reaction Cu(hfac)(vtms)* → Cu(vtms)* + hfac* on Al-terminated θ-CuAl2(001) precovered with 5.5 C2H5 per nm², 1.83 nm² cell, hfac: hexafluoroacetylacetonate, vtms: vinyltrimethylsilane, SiC5H12 / rev-vdW-DF2 (remark: this method missed its lab check on clean surfaces' barriers; the surface itself rearranges; the layer rearranges into a higher form than its reference, and a lower one may exist; any barrier to entering the layer is left out; no saddle was found on the path) / top of the proposed energy profile, with the gas-phase reactant as the zero of energy 0.32 eV
the reaction Ru(cymene)(chd)* → Ru(chd)* + cymene* on Ru(10-15) precovered with 11.8 H per nm², 1.69 nm² cell, chd: 1,3-cyclohexadiene, cymene: p-cymene / r²SCAN+rVV10//rev-vdW-DF2 (remark: the same calculation in rev-vdW-DF2 missed its lab check on clean surfaces' barriers; the barrier may be far too high, as the path may not begin at the reactant's lowest pose; the barrier may be far too high, as the top wasn't joined to the reactant; no saddle, as the path falls straight to the products) / top of the proposed energy profile, with the gas-phase reactant as the zero of energy -3.60 eV
formation of Mo(CH2CHCH2)3* and CH2CHCH2* from Mo(CH2CHCH2)4* on the (110) facet of Mo already carrying 2.9 CH2CHCH2* per nm², 1.75 nm² of surface per periodic cell / optB88-vdW//rev-vdW-DF2 (remark: the same calculation in rev-vdW-DF2 missed its lab check on clean surfaces' barriers; the layer rearranges into a higher form than its reference, and a lower one may exist; the search may have missed a lower arrangement of the layer; any barrier to entering the layer is left out; no saddle, and the path may rise further) / top of the proposed energy profile, with the gas-phase reactant as the zero of energy -0.77 eV